DFT results

ZnCr2TiO6 (space group R3) | r2SCAN+U shifted to the HSE06 gap | refractive index at 589 nm (across c): 2.31 | refractive index at 589 nm (along c): 2.25
Ni₃PtO₈B₂ (space group C2/m) | hybrid DFT (HSE06) | calculated band gap: 3.58 eV